First-principles data

Calculations on Ga2NAs (P3m1) with revPBE+D3(BJ) yield an average volume per atom of 16.9 Å3/atom.